(100) orthorhombic AlInBP3 surface (No. 31), 11.1 Å film / vdW-DF3-opt2 / electron affinity χ 4.4 eV
tetragonal Ga2Ni2Ca (No. 129) / WC / E_form -0.4 eV/atom
(010) monoclinic GaNi2S3 surface (No. 9), 16.2 Å film / r2SCAN / E_vac − E_F 5.5 eV
(100) tetragonal OsK2CsO4 surface (No. 119), 6.4 Å film / PBEsol / average DOS within approximately ±0.2 eV of the Fermi level 0.639 states/eV per atom / spin polarisation near the Fermi level 98.86 % / highest spin magnetic moment among all atomic sites 0.398 μB
Sc3InSi4O14 (R-3m) / SevenNet-0 (machine-learned potential) / average volume per atom 10 Å³/atom
monoclinic AlSc3Se4Te2 (No. 5) / rVV10 (remark: doubtful: it includes the strain energy of another functional's geometry) / E_form -1.2 eV/atom
B11 AuTi / r²SCAN+rVV10 / average DOS within approximately ±0.4 eV of the Fermi level 0.521 states/eV per atom
Ir2AuZn3 (P4/mmm), (101) surface, 11.6 Å film / LDA (remark: doubtful: it includes the strain energy of another functional's geometry) / surface energy per unit area 2.3 J/m2